Calculated properties

optB88-vdW//rev-vdW-DF2 predicts that the splitting of adsorbed H2 into 2 adsorbed hydrogen atoms on the iridium (111) surface carrying 7.8 CH species per square nanometer (surface cell area 1.03 nm²) (remark: the same calculation in rev-vdW-DF2 missed its lab check on clean surfaces' barriers; a stray imaginary mode, so a lower structure may lie near; the saddle is mainly another motion than the bond's breaking; the clean surface's value is doubtful) has a transition-state energy relative to that on the clean surface, both referenced to the gas phase of 0.18 eV.